Relaxed structures from a DFT study of N on B's site at the perfect screw dislocation in BN (F-43m)

They can include metastable forms and reference structures, such as a clean host or a free molecule. Learned potentials proposed many of the starting structures, and made any amorphous part.

The defect in the perfect supercell (B287N289, charge -1, net moment 1 μB), relaxed in r2SCAN:
576
Lattice="13.2641 -12.5055 0 13.2641 12.5055 0 0 0 10.2107" pbc="T T T"
N 13.264 -10.939 0.002
B 14.736 -10.422 0.001
N 14.737 -8.858 -0.001
N 10.318 -8.848 0.002
B 11.791 -8.332 0.001
N 7.368 -6.767 0.002
N 11.791 -6.769 0
B 8.842 -6.248 0.001
N 8.842 -4.686 0.001
B 5.893 -4.166 0.002
B 10.317 -4.167 0
N 5.893 -2.604 0.002
N 10.317 -2.605 -0.001
N 23.582 -2.6 0.015
B 2.942 -2.085 0.003
B 7.368 -2.083 0.001
B 20.661 -2.051 0.005
N 2.945 -0.522 0.002
N 7.368 -0.523 0
N 11.792 -0.523 0
N 20.625 -0.471 0.023
N 25.057 -0.515 0.006
B 4.418 -0.001 0.001
B 8.843 -0.001 0
B 13.268 -0.001 -0.001
B 22.11 0.022 0.006
B 26.524 -0.001 0.005
N 4.419 1.56 0
N 8.844 1.558 0.001
N 13.267 1.561 0.001
N 17.688 1.567 0.001
N 22.109 1.584 0.006
B 5.895 2.083 -0.001
B 10.319 2.082 0.002
B 14.741 2.083 0.002
B 19.161 2.093 0.003
B 23.582 2.095 0.003
N 10.321 3.638 0.005
N 14.74 3.646 0.003
N 19.159 3.656 0.003
B 7.376 4.168 0.002
B 11.79 4.168 0.005
B 16.212 4.169 0.003
B 20.633 4.176 0.003
N 7.373 5.72 -0.001
N 11.792 5.727 0.007
N 16.212 5.732 0.004
B 8.86 6.29 0.025
B 13.26 6.252 0.006
B 17.684 6.255 0.003
N 13.264 7.813 0.008
N 17.684 7.818 0.003
B 10.276 8.314 0.028
B 14.732 8.335 0.005
N 14.735 9.899 0.005
B 11.778 10.416 0.011
N 8.925 7.753 0.133
B 21.416 -4.191 1.247
B 12.526 -10.419 1.278
N 12.527 -8.854 1.277
N 16.947 -8.86 1.274
B 9.58 -8.331 1.278
B 14.001 -8.336 1.275
N 9.579 -6.768 1.278
N 14.001 -6.773 1.273
N 18.423 -6.778 1.27
B 15.478 -6.253 1.271
B 6.631 -6.248 1.279
B 11.053 -6.25 1.276
N 6.631 -4.686 1.278
N 11.053 -4.687 1.275
N 15.48 -4.691 1.267
N 19.91 -4.696 1.26
B 8.105 -4.166 1.277
B 12.529 -4.168 1.273
B 16.962 -4.17 1.262
N 3.682 -2.605 1.279
N 8.105 -2.605 1.277
N 12.529 -2.606 1.274
N 16.956 -2.608 1.268
N 21.382 -2.599 1.281
B 5.155 -2.084 1.278
B 9.58 -2.084 1.276
B 14.005 -2.085 1.273
B 18.438 -2.089 1.266
B 22.844 -2.087 1.278
N 0.737 -0.52 1.281
N 5.157 -0.522 1.277
N 9.581 -0.523 1.276
N 14.004 -0.523 1.275
N 18.426 -0.519 1.275
N 22.846 -0.51 1.282
B 2.207 -0.001 1.279
B 6.631 0 1.277
B 11.056 -0.002 1.276
B 15.48 -0.002 1.274
B 19.898 0.019 1.282
B 24.315 0.002 1.28
N 2.209 1.563 1.277
N 6.632 1.559 1.276
N 11.057 1.558 1.278
N 15.477 1.562 1.277
N 19.894 1.582 1.285
N 24.319 1.57 1.28
B 3.683 2.083 1.276
B 8.107 2.083 1.277
B 12.53 2.083 1.278
B 16.952 2.085 1.278
B 21.37 2.095 1.281
N 8.109 3.638 1.279
N 12.531 3.643 1.281
N 16.95 3.649 1.279
N 21.37 3.658 1.28
B 5.16 4.167 1.272
B 9.588 4.163 1.288
B 14.002 4.168 1.28
B 18.422 4.173 1.28
N 9.597 5.697 1.302
N 14.003 5.729 1.282
N 18.422 5.736 1.28
B 6.643 6.252 1.264
B 11.056 6.25 1.292
B 15.473 6.253 1.281
N 11.086 7.811 1.306
N 15.475 7.815 1.282
B 12.528 8.331 1.293
B 16.945 8.338 1.28
N 12.53 9.9 1.286
B 13.996 10.419 1.282
B 16.211 -8.338 2.55
N 16.211 -6.776 2.547
B 13.265 -6.252 2.55
B 17.689 -6.254 2.543
N 13.265 -4.689 2.548
N 17.689 -4.692 2.539
B 14.742 -4.169 2.545
B 19.174 -4.173 2.533
N 14.741 -2.607 2.547
N 19.166 -2.607 2.544
B 16.219 -2.087 2.546
B 20.646 -2.089 2.545
N 16.214 -0.522 2.55
B 7.373 4.167 2.549
N 7.373 5.726 2.548
N 13.263 -10.941 2.555
B 14.736 -10.422 2.553
N 10.316 -8.853 2.554
N 14.737 -8.858 2.552
B 11.79 -8.335 2.553
N 7.368 -6.768 2.555
N 11.79 -6.771 2.552
B 8.842 -6.249 2.554
N 8.842 -4.687 2.553
B 5.893 -4.166 2.555
B 10.317 -4.167 2.552
N 5.894 -2.604 2.554
N 10.317 -2.605 2.552
N 23.585 -2.606 2.562
B 2.944 -2.085 2.556
B 7.368 -2.083 2.553
B 11.792 -2.085 2.551
N 2.946 -0.521 2.555
N 7.368 -0.523 2.553
N 11.793 -0.524 2.552
N 20.635 -0.514 2.556
N 25.055 -0.519 2.558
B 4.419 0 2.554
B 8.844 -0.001 2.553
B 13.268 -0.002 2.552
B 17.691 -0.002 2.55
B 22.108 0.002 2.555
N 4.42 1.562 2.552
N 8.845 1.557 2.554
N 13.267 1.56 2.554
N 17.687 1.566 2.554
N 22.107 1.571 2.556
B 5.895 2.083 2.551
B 10.321 2.079 2.557
B 14.741 2.083 2.554
B 19.16 2.092 2.557
B 23.58 2.087 2.555
N 5.895 3.644 2.55
N 10.324 3.632 2.562
N 14.74 3.646 2.556
N 19.158 3.656 2.557
B 11.795 4.164 2.56
B 16.212 4.169 2.556
B 20.632 4.175 2.556
N 11.8 5.723 2.566
N 16.212 5.732 2.557
B 8.855 6.249 2.556
B 13.267 6.25 2.562
B 17.684 6.255 2.556
N 8.852 7.81 2.582
N 13.275 7.813 2.567
N 17.684 7.818 2.556
B 10.322 8.328 2.562
B 14.738 8.335 2.561
N 14.738 9.9 2.559
B 11.787 10.418 2.558
B 13.261 12.504 2.556
B 12.525 -10.421 3.831
N 12.526 -8.857 3.829
N 16.947 -8.861 3.826
B 9.579 -8.334 3.831
B 13.999 -8.337 3.828
N 9.579 -6.77 3.83
N 13.999 -6.774 3.826
N 18.421 -6.778 3.821
B 11.053 -6.251 3.828
B 15.474 -6.254 3.823
B 6.631 -6.248 3.831
N 6.631 -4.686 3.831
N 11.053 -4.688 3.827
N 15.473 -4.691 3.82
N 19.896 -4.695 3.811
B 8.105 -4.166 3.83
B 12.528 -4.168 3.825
B 16.95 -4.171 3.815
B 21.379 -4.175 3.819
N 3.683 -2.605 3.833
N 8.105 -2.605 3.829
N 12.528 -2.606 3.826
N 16.951 -2.607 3.821
N 21.372 -2.605 3.829
B 5.156 -2.084 3.831
B 9.58 -2.084 3.829
B 14.004 -2.086 3.825
B 18.431 -2.087 3.822
B 22.844 -2.088 3.832
N 0.736 -0.522 3.833
N 5.157 -0.522 3.83
N 9.581 -0.524 3.829
N 14.003 -0.523 3.827
N 18.425 -0.521 3.826
N 22.845 -0.518 3.833
B 2.207 -0.001 3.831
B 6.631 -0.001 3.829
B 11.056 -0.003 3.83
B 15.479 -0.002 3.827
B 19.901 0.001 3.829
B 24.315 -0.001 3.833
N 2.209 1.562 3.83
N 6.632 1.559 3.828
N 11.058 1.555 3.832
N 15.477 1.562 3.83
N 19.896 1.57 3.831
N 24.317 1.566 3.832
B 3.683 2.083 3.828
B 8.108 2.081 3.828
B 12.531 2.081 3.832
B 16.951 2.084 3.83
B 21.37 2.088 3.832
N 8.108 3.64 3.828
N 12.532 3.641 3.835
N 16.949 3.649 3.832
N 21.369 3.654 3.831
B 5.159 4.167 3.824
B 9.585 4.161 3.832
B 14.004 4.166 3.835
B 18.422 4.174 3.832
N 9.586 5.719 3.837
N 14.005 5.728 3.838
N 18.421 5.737 3.832
B 6.636 6.25 3.817
B 11.057 6.248 3.838
B 15.475 6.252 3.836
N 11.061 7.81 3.845
N 15.476 7.815 3.837
B 12.527 8.333 3.84
B 16.946 8.338 3.834
N 12.528 9.898 3.837
B 13.997 10.419 3.834
N 13.262 -10.942 5.107
B 14.735 -10.423 5.106
N 10.316 -8.854 5.107
N 14.735 -8.86 5.104
B 11.789 -8.336 5.106
B 16.209 -8.339 5.102
N 7.368 -6.768 5.107
N 11.789 -6.772 5.104
N 16.208 -6.777 5.099
B 13.263 -6.253 5.102
B 17.683 -6.256 5.095
B 8.842 -6.249 5.106
N 8.842 -4.687 5.106
N 13.262 -4.69 5.101
N 17.676 -4.694 5.088
B 5.893 -4.166 5.108
B 10.317 -4.167 5.104
B 14.736 -4.17 5.098
B 19.154 -4.178 5.081
N 5.894 -2.605 5.107
N 10.317 -2.606 5.105
N 14.738 -2.607 5.1
N 19.16 -2.608 5.099
N 23.581 -2.608 5.111
B 2.943 -2.085 5.109
B 7.368 -2.084 5.106
B 11.792 -2.085 5.104
B 16.216 -2.086 5.1
B 20.64 -2.085 5.107
N 2.945 -0.522 5.108
N 7.368 -0.523 5.105
N 11.793 -0.525 5.105
N 16.213 -0.522 5.102
N 20.633 -0.515 5.105
N 25.053 -0.521 5.11
B 4.418 -0.002 5.106
B 8.844 -0.002 5.105
B 13.268 -0.002 5.105
B 17.69 -0.001 5.104
B 22.107 0 5.11
N 4.419 1.56 5.105
N 8.845 1.557 5.105
N 13.268 1.559 5.107
N 17.687 1.566 5.105
N 22.107 1.569 5.108
B 5.894 2.081 5.104
B 10.32 2.078 5.107
B 14.741 2.082 5.107
B 19.161 2.091 5.106
B 23.579 2.086 5.108
N 5.894 3.641 5.102
N 10.321 3.636 5.108
N 14.741 3.645 5.11
N 19.158 3.655 5.106
B 7.371 4.162 5.101
B 11.793 4.164 5.111
B 16.213 4.168 5.109
B 20.633 4.174 5.107
N 7.369 5.72 5.097
N 11.793 5.726 5.115
N 16.213 5.732 5.111
B 8.845 6.245 5.101
B 13.263 6.25 5.114
B 17.684 6.255 5.109
N 8.84 7.808 5.087
N 13.261 7.813 5.118
N 17.685 7.818 5.11
B 10.31 8.332 5.111
B 14.734 8.335 5.114
N 14.735 9.899 5.112
B 11.785 10.417 5.112
B 13.26 12.503 5.109
N 19.872 -4.711 6.337
B 21.351 -4.179 6.344
B 12.524 -10.422 6.384
N 12.526 -8.856 6.382
N 16.945 -8.863 6.379
B 9.579 -8.332 6.383
B 13.999 -8.338 6.38
N 9.579 -6.769 6.382
N 13.998 -6.775 6.378
N 18.416 -6.784 6.372
B 11.053 -6.25 6.381
B 15.472 -6.255 6.375
B 6.631 -6.249 6.384
N 6.631 -4.686 6.384
N 11.053 -4.688 6.38
N 15.466 -4.692 6.371
B 8.105 -4.166 6.383
B 12.528 -4.168 6.379
B 16.938 -4.171 6.366
N 3.682 -2.606 6.385
N 8.105 -2.605 6.382
N 12.528 -2.607 6.38
N 16.946 -2.606 6.373
N 21.375 -2.603 6.378
B 5.155 -2.084 6.384
B 9.58 -2.084 6.381
B 14.004 -2.086 6.379
B 18.428 -2.085 6.381
B 22.836 -2.089 6.389
N 0.734 -0.523 6.385
N 5.156 -0.523 6.383
N 9.581 -0.524 6.382
N 14.004 -0.523 6.381
N 18.423 -0.517 6.378
N 22.843 -0.517 6.387
B 2.206 -0.003 6.384
B 6.631 -0.002 6.382
B 11.056 -0.002 6.382
B 15.48 -0.002 6.381
B 19.899 0.014 6.381
B 24.313 -0.001 6.387
N 2.208 1.561 6.382
N 6.631 1.557 6.38
N 11.056 1.558 6.383
N 15.478 1.562 6.383
N 19.894 1.579 6.378
N 24.317 1.567 6.385
B 3.681 2.081 6.381
B 8.107 2.078 6.38
B 12.53 2.081 6.384
B 16.952 2.084 6.383
B 21.37 2.093 6.383
N 8.107 3.634 6.378
N 12.53 3.642 6.386
N 16.95 3.649 6.384
N 21.37 3.657 6.383
B 5.155 4.162 6.377
B 9.583 4.157 6.381
B 14.003 4.166 6.386
B 18.423 4.173 6.384
N 9.581 5.713 6.38
N 14.002 5.729 6.388
N 18.422 5.736 6.385
B 6.625 6.241 6.363
B 11.049 6.246 6.391
B 15.473 6.252 6.387
N 11.033 7.81 6.399
N 15.473 7.815 6.388
B 12.515 8.334 6.395
B 16.945 8.337 6.386
N 12.52 9.897 6.391
B 13.993 10.418 6.388
B 17.68 -6.258 7.646
N 17.66 -4.695 7.631
B 19.137 -4.178 7.613
N 20.625 -0.481 7.643
N 7.364 5.7 7.648
N 8.805 7.737 7.589
N 13.263 -10.941 7.66
B 14.734 -10.423 7.658
N 14.735 -8.86 7.657
N 10.317 -8.849 7.659
B 11.79 -8.333 7.658
B 16.208 -8.341 7.655
N 7.368 -6.767 7.66
N 11.79 -6.77 7.657
N 16.207 -6.779 7.652
B 13.264 -6.252 7.656
B 8.842 -6.248 7.659
N 8.842 -4.686 7.659
N 13.263 -4.689 7.655
B 5.893 -4.167 7.66
B 10.317 -4.167 7.658
B 14.738 -4.17 7.652
N 5.893 -2.605 7.66
N 10.317 -2.605 7.657
N 14.739 -2.607 7.654
N 19.153 -2.604 7.655
N 23.563 -2.609 7.673
B 2.942 -2.086 7.662
B 7.368 -2.084 7.659
B 11.792 -2.085 7.657
B 16.217 -2.086 7.653
B 20.65 -2.071 7.682
N 2.944 -0.523 7.66
N 7.368 -0.523 7.658
N 11.792 -0.524 7.658
N 16.214 -0.522 7.656
N 25.052 -0.52 7.663
B 4.417 -0.002 7.659
B 8.843 -0.001 7.658
B 13.268 -0.002 7.658
B 17.692 -0.001 7.657
B 22.108 0.016 7.663
N 4.418 1.558 7.657
N 8.844 1.558 7.658
N 13.267 1.56 7.66
N 17.688 1.566 7.659
N 22.109 1.581 7.659
B 5.893 2.079 7.657
B 10.319 2.081 7.66
B 14.741 2.083 7.66
B 19.161 2.092 7.659
B 23.581 2.093 7.661
N 5.891 3.635 7.654
N 10.319 3.639 7.661
N 14.74 3.646 7.662
N 19.159 3.656 7.66
B 7.368 4.152 7.654
B 11.791 4.166 7.663
B 16.213 4.168 7.661
B 20.633 4.175 7.66
N 11.791 5.726 7.664
N 16.212 5.732 7.662
B 8.84 6.206 7.663
B 13.26 6.25 7.665
B 17.684 6.255 7.662
N 13.258 7.813 7.667
N 17.684 7.818 7.662
B 10.292 8.334 7.695
B 14.731 8.335 7.665
N 14.733 9.898 7.663
B 11.776 10.415 7.67
B 13.258 12.503 7.662
N 21.049 -4.108 8.383
B 12.528 -10.415 8.936
N 12.529 -8.852 8.935
N 16.944 -8.865 8.932
B 9.58 -8.33 8.936
B 14.001 -8.335 8.933
N 9.579 -6.768 8.935
N 14.001 -6.773 8.932
N 18.416 -6.791 8.925
B 15.476 -6.253 8.93
B 6.631 -6.248 8.937
B 11.054 -6.249 8.934
N 19.849 -4.77 8.861
N 6.631 -4.686 8.936
N 11.053 -4.687 8.934
N 15.475 -4.691 8.929
B 8.105 -4.166 8.935
B 12.528 -4.168 8.932
B 16.953 -4.17 8.92
N 3.682 -2.606 8.937
N 8.105 -2.604 8.935
N 12.528 -2.606 8.933
N 16.95 -2.607 8.929
B 5.155 -2.084 8.936
B 9.58 -2.084 8.934
B 14.005 -2.085 8.932
B 18.433 -2.088 8.927
N 0.734 -0.522 8.938
N 5.156 -0.523 8.935
N 9.581 -0.523 8.934
N 14.004 -0.523 8.933
N 18.426 -0.517 8.934
N 22.869 -0.471 8.941
B 2.205 -0.003 8.937
B 6.631 -0.001 8.935
B 11.056 -0.001 8.935
B 15.48 -0.002 8.933
B 19.901 0.016 8.936
B 24.321 0.018 8.94
N 2.208 1.561 8.935
N 6.631 1.558 8.934
N 11.056 1.558 8.936
N 15.478 1.562 8.935
N 19.895 1.581 8.937
N 24.325 1.581 8.937
B 3.681 2.08 8.934
B 8.107 2.082 8.935
B 12.53 2.083 8.936
B 16.952 2.085 8.936
B 21.371 2.096 8.937
N 8.107 3.638 8.934
N 12.53 3.644 8.938
N 16.95 3.649 8.937
N 21.37 3.659 8.937
B 5.155 4.159 8.931
B 9.582 4.168 8.943
B 14.001 4.167 8.938
B 18.423 4.173 8.937
N 9.582 5.719 8.94
N 14.001 5.729 8.94
N 18.422 5.736 8.937
B 6.637 6.206 8.929
B 11.044 6.252 8.943
B 15.472 6.252 8.939
N 11.042 7.809 8.946
N 15.473 7.815 8.939
B 12.511 8.333 8.946
B 16.945 8.337 8.938
N 12.521 9.898 8.942
B 13.992 10.418 8.94
N 21.393 -2.333 8.973
B 22.836 -2.052 8.962
B 16.211 -8.338 10.208
N 16.212 -6.775 10.205
B 13.265 -6.251 10.209
B 17.692 -6.257 10.202
N 13.265 -4.689 10.208
N 17.704 -4.694 10.189
B 14.742 -4.169 10.205
B 19.201 -4.171 10.199
N 14.74 -2.606 10.207
N 19.178 -2.609 10.197
B 11.792 -2.084 10.209
B 16.219 -2.087 10.205
N 16.215 -0.522 10.208
B 17.693 -0.001 10.209
N 5.895 3.641 10.209
